We ran r²SCAN on interstitial lithium in MgNi<sub>3</sub>P<sub>2</sub> [C2/m] and found that its binding energy of one added Li atom is -0.78 eV, its voltage for one added Li atom is -0.78 V, its volume that one added Li atom takes up is 9.3 Å³ and its change of the cell's net moment with one Li atom added is 0.00 μB.